Computed values

We ran DFT-HSE06 on a silver interstitial in tetragonal TiPbO₃ and found that its nearest-neighbour distance dNN of Ag (neighbour: O), charge +3 is 1.95 Å and its nearest-neighbour distance dNN of Ag (neighbour: O), charge +1 is 2.31 Å.